We ran PW91 on Si3Ti3VW (No. 182) (remark: doubtful: it includes the strain energy of another functional's geometry) and found that its energy of mixing from Ti3V2Si3 and Ti3W2Si3 in the P63/mcm structure is -14.38 meV/atom.
When Si6Ti6VW3 (No. 149) is calculated with DFT (PBE), the energy of mixing from Ti3V2Si3 and Ti3W2Si3 in the P63/mcm structure is -6.995 meV/atom.